Calculated properties

| formula | space group | system | functional | remark | result |
|---|---|---|---|---|---|
| monoclinic HfO2 | P21/c | Ni on Hf's site, net spin 2 μB at charge -2 and 1 μB at charge -3 | r2SCAN | one vibration describes it poorly; from an extrapolated curve; such values missed their lab check | S (q = -3, from the q = -2 geometry) 71 |
| alpha-quartz SiO2 | - | Hf_Si–V_O, μ_tot(q = +2) = 0 μB, μ_tot(q = +1) = 1 μB, q = +1 in a metastable atomic configuration | DD-r2SCAN | it has rearranged away from the named sites; one charge is never the lowest (negative U); an unsure charge correction; one vibration describes it poorly; such values missed their lab check | S (q = +2, from the q = +1 geometry) 63; effective phonon frequency ħΩ for charge state +2 in the +2/+1 configuration coordinate diagram 19 meV; S (q = +1, from the q = +2 geometry) 110; effective phonon frequency ħΩ for charge state +1 in the +2/+1 configuration coordinate diagram 18 meV; photoluminescence linewidth at 0 K for recombination of a valence-band hole with the defect in charge state +1 0.48 eV |